formula & experiment & theory & average high-frequency dielectric constant & zero-frequency electronic refractive index (directional average) & birefringence (ne − no) \\
\hline
cubic perovskite magnesium titanate & MgTiO3 (geikielite (hexagonal), R-3): refractive index = 2.19 (mean index) & LDA+U & 5.785 & 2.405 & 0.000 \\